{"compound": "a-Si3N4 with 4.3 NH2/nm² and 4.3 NH/nm²", "system": "reaction N-H* + Ru(tmm)(CO)3 → N-Ru(CO)3(tmm·H)* (Ru(tmm)(CO)3 = tricarbonyl(trimethylenemethane)ruthenium) at a full inhibitor layer of 2,2,6,6-tetramethyl-3,5-heptanedione (enol) (bound by Hthd + NH2* → C11H19O2* + NH3; 1.7 per nm²), less one molecule per cell,, 1.16 nm² surface unit cell, gas-phase pressure of 10 Pa", "method": "transition-state theory on HSE06-D3(BJ)//r2SCAN+rVV10", "remark": "not checked against measurements; from a constrained structure, not a true saddle; its edge-sharing tetrahedra may be unusually reactive; one patch of a glass that a learned potential made; the reference layer relaxed to a lower form; the slab has a lower form; the true top may be higher; with estimated vibrations", "Arrhenius parameter Ea for the rate constant from the adsorbed state at 250 °C [eV]": 1.18, "log10 of the surface reaction rate constant relative to the adsorbed state, k in s⁻¹, T = 250 °C": 1.8, "log10 of the rate constant of the reverse reaction in s⁻¹ at 250 °C": 7.1, "log10 of the site-normalised forward rate (s⁻¹) at 250 °C, reverse step neglected": -5.1}
{"compound": "clean (100) surface of TiN", "system": "reaction NMe3 → C3H8N* + H* (by C-H scission, on the surface's metal atoms; NMe3 = trimethylamine), 1.16 nm² surface unit cell, gas-phase pressure of 10 Pa", "method": "transition-state theory on optB88-vdW//r2SCAN+rVV10", "remark": "r2SCAN+rVV10 missed its lab check on sticking probabilities", "Arrhenius parameter Ea for the rate constant from the adsorbed state at 250 °C [eV]": 1.73, "log10 of the surface reaction rate constant relative to the adsorbed state, k in s⁻¹, T = 250 °C": -4.2, "log10 of the rate constant of the reverse reaction in s⁻¹ at 250 °C": 2.8, "log10 of the probability of reaction per gas-surface collision at 250 °C": -11.7}
{"compound": "clean ruthenium (0001) surface", "system": "reaction Ru(chd)(CO)3 → C9H7O3Ru* + H* (by C-H scission; Ru(chd)(CO)3 = tricarbonyl(1,3-cyclohexadiene)ruthenium) at a full inhibitor layer of acetylacetone (enol) (bound by Hacac → C5H7O2* + ½ H2; 2.5 per nm²), less one molecule per cell,, 1.57 nm² surface unit cell, gas-phase pressure of 10 Pa", "method": "transition-state theory on optB88-vdW//r2SCAN+rVV10", "remark": "not checked against measurements; with estimated vibrations", "Arrhenius parameter Ea for the rate constant from the adsorbed state at 250 °C [eV]": 1.13, "log10 of the surface reaction rate constant relative to the adsorbed state, k in s⁻¹, T = 250 °C": 2.2, "log10 of the rate constant of the reverse reaction in s⁻¹ at 250 °C": 5.1, "log10 of the probability of reaction per gas-surface collision at 250 °C": 0.0}
{"compound": "methylated amorphous SiO2 with 2.8 × 10¹⁴ Si-CH3/cm² and 1.4 × 10¹⁴ OH/cm² (SiOCH model)", "system": "reaction [C10H22Si]H* + RuO4 → [C10H22Si]ORuO2(OH)* at a full inhibitor layer of (dimethylamino)dimethyl(octyl)silane (bound by SiMe2(nOct)(NMe2) + H* → SiC10H23* + C2H7N; 0.7 per nm²), 1.45 nm² surface unit cell, gas-phase pressure of 10 Pa", "method": "transition-state theory on optB88-vdW//r2SCAN+rVV10", "remark": "not checked against measurements; one patch of a glass that a learned potential made; the slab may have a lower form; with estimated vibrations", "Arrhenius parameter Ea for the rate constant from the adsorbed state at 250 °C [eV]": 0.83, "log10 of the surface reaction rate constant relative to the adsorbed state, k in s⁻¹, T = 250 °C": 4.2, "log10 of the rate constant of the reverse reaction in s⁻¹ at 250 °C": 3.0, "log10 of the site-normalised forward rate (s⁻¹) at 250 °C, reverse step neglected": -3.1}
{"compound": "amorphous HfO2 with 6.7 OH per nm²", "system": "reaction [C6H5S]* + Hf(NMe2)4 → NMe2* + [C6H5S]Hf(NMe2)3 (Hf(NMe2)4 = tetrakis(dimethylamido)hafnium) at a full inhibitor layer of benzenethiol (bound by PhSH + OH* → C6H5S* + H2O; 4.2 per nm²), less one molecule per cell,, 1.19 nm² cell, gas at 10 Pa", "method": "transition-state theory on r2SCAN+rVV10", "remark": "not checked against measurements; from a constrained structure, not a true saddle; one patch of a glass that a learned potential made; the true top may be higher; with estimated vibrations", "Arrhenius parameter Ea for the rate constant from the adsorbed state at 250 °C [eV]": 0.16, "lg(A/s⁻¹) for the forward reaction of the adsorbed reactant, T = 250 °C": 9.2, "log10 of the surface reaction rate constant relative to the adsorbed state, k in s⁻¹, T = 250 °C": 7.6, "log10 of the rate constant of the reverse reaction in s⁻¹ at 250 °C": 12.2, "log10 of the probability of reaction per gas-surface collision at 250 °C": -4.0}
{"compound": "a-Al2O3 (7.2 OH/nm²)", "system": "reaction Mo(CO)6 → Mo(CO)5* + CO at a full inhibitor layer of (dimethylamino)trimethylsilane (bound by SiMe3(NMe2) + H* → SiC3H9* + C2H7N; 2.7 per nm²), less one molecule per cell,, 1.11 nm² surface unit cell, gas-phase pressure of 10 Pa", "method": "transition-state theory on r2SCAN+rVV10", "remark": "not checked against measurements; one patch of a glass that a learned potential made; the slab has a lower form; with estimated vibrations", "Arrhenius parameter Ea for the rate constant from the adsorbed state at 250 °C [eV]": 1.27, "lg(A/s⁻¹) for the forward reaction of the adsorbed reactant, T = 250 °C": 11.4, "log10 of the surface reaction rate constant relative to the adsorbed state, k in s⁻¹, T = 250 °C": -0.9, "log10 of the rate constant of the reverse reaction in s⁻¹ at 250 °C": 4.4, "log10 of the probability of reaction per gas-surface collision at 250 °C": -11.7}
{"compound": "a-InGaZnO4 (6.9 OH/nm²)", "system": "reaction O-H* + HfCl4 → O-HfCl3* + HCl, 1.16 nm² surface unit cell, gas-phase pressure of 10 Pa", "method": "transition-state theory on r2SCAN+rVV10", "remark": "this method missed its lab check on sticking probabilities; includes a rearrangement of the surface; one patch of a glass that a learned potential made; the adsorbed molecule has a nearly broken bond; the slab has a lower form", "Arrhenius parameter Ea for the rate constant from the adsorbed state at 250 °C [eV]": 1.41, "lg(A/s⁻¹) for the forward reaction of the adsorbed reactant, T = 250 °C": 12.8, "log10 of the surface reaction rate constant relative to the adsorbed state, k in s⁻¹, T = 250 °C": -0.8}
{"compound": "bare W(110)", "system": "reaction Hf(NMe2)4 → C8H23HfN4* + H* (by C-H scission; Hf(NMe2)4 = tetrakis(dimethylamido)hafnium) at a full inhibitor layer of butyl(dimethylamino)dimethylsilane (bound by SiMe2(nBu)(NMe2) → SiC8H20N* + ½ H2; 2.0 per nm²), less one molecule per cell,, 1.48 nm² cell, gas at 10 Pa", "method": "transition-state theory on optB88-vdW//r2SCAN+rVV10", "remark": "not checked against measurements; with estimated vibrations", "Arrhenius parameter Ea for the rate constant from the adsorbed state at 250 °C [eV]": 0.71, "log10 of the surface reaction rate constant relative to the adsorbed state, k in s⁻¹, T = 250 °C": 1.6, "log10 of the probability of reaction per gas-surface collision at 250 °C": -8.5}
{"compound": "bare Cu(111)", "system": "reaction RuO4 → RuO3* + O* at a full inhibitor layer of 3-hexyne (bound by hexyne → C6H9* + ½ H2; 2.7 per nm²), 1.48 nm² cell, gas at 10 Pa", "method": "transition-state theory on optB88-vdW//r2SCAN+rVV10", "remark": "not checked against measurements; the inhibitors move aside, over an unknown barrier; with estimated vibrations", "Arrhenius parameter Ea for the rate constant from the adsorbed state at 250 °C [eV]": 0.67, "log10 of the surface reaction rate constant relative to the adsorbed state, k in s⁻¹, T = 250 °C": 6.7, "log10 of the rate constant of the reverse reaction in s⁻¹ at 250 °C": 10.2, "log10 of the site-normalised forward rate (s⁻¹) at 250 °C, reverse step neglected": 4.3}
{"compound": "clean (110) surface of NiAl", "system": "reaction MoO2Cl2 → MoO2Cl* + Cl*, 0.92 nm² surface unit cell, gas-phase pressure of 10 Pa", "method": "transition-state theory on r2SCAN+rVV10", "remark": "this method missed its lab check on sticking probabilities; a higher saddle may lie on the way; a structure isn't fully relaxed", "Arrhenius parameter Ea for the rate constant from the adsorbed state at 250 °C [eV]": 0.15, "lg(A/s⁻¹) for the forward reaction of the adsorbed reactant, T = 250 °C": 13.0, "log10 of the surface reaction rate constant relative to the adsorbed state, k in s⁻¹, T = 250 °C": 11.6, "log10 of the site-normalised forward rate (s⁻¹) at 250 °C, reverse step neglected": 4.2}
{"compound": "clean (100) surface of TiC", "system": "reaction H2 → H* + H*, 1.21 nm² surface unit cell, gas-phase pressure of 10 Pa", "method": "transition-state theory on rev-vdW-DF2//r2SCAN+rVV10", "remark": "r2SCAN+rVV10 missed its lab check on barriers", "Arrhenius parameter Ea for the rate constant from the adsorbed state at 250 °C [eV]": 0.72, "log10 of the surface reaction rate constant relative to the adsorbed state, k in s⁻¹, T = 250 °C": 4.8, "log10 of the rate constant of the reverse reaction in s⁻¹ at 250 °C": -1.8, "log10 of the site-normalised forward rate (s⁻¹) at 250 °C, reverse step neglected": -3.8}
{"compound": "clean molybdenum (110) surface", "system": "reaction Ru(EtCp)2 → C14H17Ru* + H* (by C-H scission; Ru(EtCp)2 = bis(ethylcyclopentadienyl)ruthenium) at a full inhibitor layer of 3-hexyne (bound by hexyne → C6H9* + ½ H2; 3.3 per nm²), 1.54 nm² surface unit cell, gas-phase pressure of 10 Pa", "method": "transition-state theory on r2SCAN+rVV10", "remark": "not checked against measurements; an unconfirmed saddle; the inhibitors move aside, over an unknown barrier; with estimated vibrations", "Arrhenius parameter Ea for the rate constant from the adsorbed state at 250 °C [eV]": 1.77, "lg(A/s⁻¹) for the forward reaction of the adsorbed reactant, T = 250 °C": 12.9, "log10 of the surface reaction rate constant relative to the adsorbed state, k in s⁻¹, T = 250 °C": -4.2, "log10 of the rate constant of the reverse reaction in s⁻¹ at 250 °C": 1.8, "log10 of the probability of reaction per gas-surface collision at 250 °C": -15.7}